1. rhombohedral SrSi(BO₃)₂ [R3̄, no. 148]: r²SCAN shear modulus μ 70.9 GPa, elastic modulus 182 GPa, ν 0.29, D_calc 3.81 g/cc, bulk modulus 129 GPa, universal anisotropy index A^U 3.1
2. Y8GaP3Se4 [R-3m]: r²SCAN shear modulus μ 52.8 GPa, elastic modulus 130 GPa, ν 0.23, D_calc 5.16 g/cc, bulk modulus 79.2 GPa, universal anisotropy index A^U 0.56
3. CaLa5In6 [Cmmm]: r²SCAN shear modulus μ 23.1 GPa, elastic modulus 59.8 GPa, ν 0.30, D_calc 6.44 g/cc, bulk modulus 48.9 GPa, universal anisotropy index A^U 2.9
4. ScPdPtSn [F-43m]: r²SCAN shear modulus μ 31.0 GPa, elastic modulus 87.0 GPa, ν 0.40, D_calc 11 g/cc, bulk modulus 150 GPa, universal anisotropy index A^U 4.8
5. tetragonal W₄FeIr₅ [P4/mmm, no. 123]: r²SCAN shear modulus μ 189 GPa, elastic modulus 478 GPa, ν 0.26, D_calc 20 g/cc, bulk modulus 336 GPa, universal anisotropy index A^U 0.61
6. trigonal La₂Ni₄InAl [P3̄m1, no. 164]: r²SCAN shear modulus μ 31.5 GPa, elastic modulus 83.5 GPa, ν 0.33, D_calc 7.02 g/cc, bulk modulus 78.2 GPa, universal anisotropy index A^U 0.26
7. tetragonal Ga₂GeTe [I4̄2d, no. 122]: r2SCAN+rVV10 shear modulus μ 33.8 GPa, elastic modulus 84.3 GPa, ν 0.25, D_calc 5.39 g/cc, bulk modulus 55.5 GPa, universal anisotropy index A^U 0.43
8. orthorhombic Y₆Fe₂Ga [Immm, no. 71]: r²SCAN shear modulus μ 29.3 GPa, elastic modulus 74.5 GPa, ν 0.27, D_calc 5.17 g/cc, bulk modulus 54.2 GPa, universal anisotropy index A^U 0.24
9. CaSc2Ni9 [R-3m]: r²SCAN shear modulus μ 67.1 GPa, elastic modulus 175 GPa, ν 0.31, D_calc 6.86 g/cc, bulk modulus 151 GPa, universal anisotropy index A^U 0.31
10. monoclinic Zn₂NiSbO₆ [P2₁/m, no. 11]: r2SCAN+U shear modulus μ 78.5 GPa, elastic modulus 205 GPa, ν 0.31, D_calc 6.66 g/cc, bulk modulus 176 GPa, universal anisotropy index A^U 0.19
11. orthorhombic Sr₄Y₂Cu₄Fe₂O₁₅ [Fmmm, no. 69]: r2SCAN+U shear modulus μ 67.5 GPa, elastic modulus 174 GPa, ν 0.29, D_calc 5.74 g/cc, bulk modulus 137 GPa, universal anisotropy index A^U 0.47
12. tetragonal Ti₅VIr₂ [P4̄m2, no. 115]: r²SCAN shear modulus μ 51.5 GPa, elastic modulus 141 GPa, ν 0.37, D_calc 9.17 g/cc, bulk modulus 183 GPa, universal anisotropy index A^U 0.63
13. triclinic Mg₂CrTa₂O₈ [P1̄, no. 2]: r2SCAN+U shear modulus μ 62.1 GPa, elastic modulus 160 GPa, ν 0.29, D_calc 6.62 g/cc, bulk modulus 117 GPa, universal anisotropy index A^U 0.86
14. cubic ScRhZn₄ [F4̄3m, no. 216]: r²SCAN shear modulus μ 85.1 GPa, elastic modulus 211 GPa, ν 0.24, D_calc 7.90 g/cc, bulk modulus 133 GPa, universal anisotropy index A^U 0.00
15. triclinic C₂₄H₃₆F₃NO₂ [P1, no. 1]: r2SCAN+rVV10 shear modulus μ 4.7 GPa, elastic modulus 12.3 GPa, ν 0.31, D_calc 1.32 g/cc, bulk modulus 10.9 GPa, universal anisotropy index A^U 1.6
16. In3CrS6 [R3]: r²SCAN shear modulus μ 34.0 GPa, elastic modulus 90.3 GPa, ν 0.33, D_calc 4.68 g/cc, bulk modulus 86.2 GPa, universal anisotropy index A^U 0.20
17. tetragonal V₂MoB₂ [P4/mbm, no. 127]: r²SCAN shear modulus μ 202 GPa, elastic modulus 490 GPa, ν 0.21, D_calc 7.04 g/cc, bulk modulus 283 GPa, universal anisotropy index A^U 0.07
18. monoclinic Y₃NiIr [C2/m, no. 12]: r²SCAN shear modulus μ 21.4 GPa, elastic modulus 58.5 GPa, ν 0.37, D_calc 7.44 g/cc, bulk modulus 73.2 GPa, universal anisotropy index A^U 1.2
19. trigonal Mg₂Ga₂Se₅ [P3̄m1, no. 164]: r2SCAN+rVV10 shear modulus μ 22.7 GPa, elastic modulus 57.4 GPa, ν 0.26, D_calc 4.64 g/cc, bulk modulus 38.0 GPa, universal anisotropy index A^U 0.98
20. rhombohedral Bi₃InTe₆ [R3m, no. 160]: r2SCAN+rVV10 shear modulus μ 10.0 GPa, elastic modulus 27.0 GPa, ν 0.35, D_calc 7.35 g/cc, bulk modulus 27.7 GPa, universal anisotropy index A^U 1.1
21. tetragonal Ba₂SrCaAu [P4/mmm, no. 123]: r²SCAN shear modulus μ 9.3 GPa, elastic modulus 23.8 GPa, ν 0.28, D_calc 3.99 g/cc, bulk modulus 18.1 GPa, universal anisotropy index A^U 0.27
22. monoclinic Fe₂P₃Se [Pm, no. 6]: r²SCAN shear modulus μ 128 GPa, elastic modulus 299 GPa, ν 0.17, D_calc 5.72 g/cc, bulk modulus 143 GPa, universal anisotropy index A^U 0.98
23. monoclinic Y₂MnC₂ [C2/m, no. 12]: r²SCAN shear modulus μ 67.9 GPa, elastic modulus 167 GPa, ν 0.23, D_calc 5.21 g/cc, bulk modulus 101 GPa, universal anisotropy index A^U 0.33
24. orthorhombic Ba₂MnZrSe₅ [Cmc2₁, no. 36]: r2SCAN+rVV10 shear modulus μ 22.4 GPa, elastic modulus 57.2 GPa, ν 0.28, D_calc 5.36 g/cc, bulk modulus 42.0 GPa, universal anisotropy index A^U 0.51